Simulation summary

With DFT-PBEsol, we obtain for In4BAs4Sb (R3m) (remark: without LO-TO splitting) a highest optical phonon frequency at Γ of 592 cm-1.
With DFT (r2SCAN), we obtain for Ti4TaRh3 (P4/mmm, tetragonal) (same cell size and shape as Ti4TaCu3) (remark: without LO-TO splitting) a highest optical phonon frequency at Γ of 290 cm-1.